DFT results

## TiRh3Zn2 (P4/mmm)
r2SCAN results
volume-normalized absorption cross section of a small nanosphere in water (400–700 nm): 11 μm²/μm³
volume-normalized absorption cross section of a small nanosphere in water (700–1350 nm): 5.2 μm²/μm³

## Zr5Al11 (P4mm)
r2SCAN results
volume-normalized absorption cross section of a small nanosphere in water (400–700 nm): 11 μm²/μm³
volume-normalized absorption cross section of a small nanosphere in water (700–1350 nm): 4.4 μm²/μm³

## RbInTe (Cmcm)
r²SCAN+rVV10 results
volume-normalized absorption cross section of a small nanosphere in water (400–700 nm): 6.1 μm²/μm³
volume-normalized absorption cross section of a small nanosphere in water (700–1350 nm): 8.5 μm²/μm³

## Mg4PdGa (C2/c)
r2SCAN results
volume-normalized absorption cross section of a small nanosphere in water (400–700 nm): 13 μm²/μm³
volume-normalized absorption cross section of a small nanosphere in water (700–1350 nm): 2.8 μm²/μm³

## EuCdPb (P6_3mc)
r2SCAN results
volume-normalized absorption cross section of a small nanosphere in water (400–700 nm): 11 μm²/μm³
volume-normalized absorption cross section of a small nanosphere in water (700–1350 nm): 2.8 μm²/μm³

## YPd2Cu (I4/mmm)
r2SCAN results
volume-normalized absorption cross section of a small nanosphere in water (400–700 nm): 14 μm²/μm³
volume-normalized absorption cross section of a small nanosphere in water (700–1350 nm): 6.7 μm²/μm³

## Ba2Pd6AgB (R-3m)
r2SCAN results
volume-normalized absorption cross section of a small nanosphere in water (400–700 nm): 20 μm²/μm³
volume-normalized absorption cross section of a small nanosphere in water (700–1350 nm): 5.6 μm²/μm³

## Y2Zn5Si (Cmcm)
r2SCAN results
volume-normalized absorption cross section of a small nanosphere in water (400–700 nm): 14 μm²/μm³
volume-normalized absorption cross section of a small nanosphere in water (700–1350 nm): 5.3 μm²/μm³